Computed values

Formula & Symmetry & Functional & Remark & Energy of mixing from Au3Ag4In5 and Sn3Ag4In5 in the Cm structure [meV/atom] \\
\hline
SnAu$_{2}$Ag$_{4}$In$_{5}$ & Cm & DFT (r2SCAN) & doubtful: the cell and its end members may not have kept one structure & 31.83 \\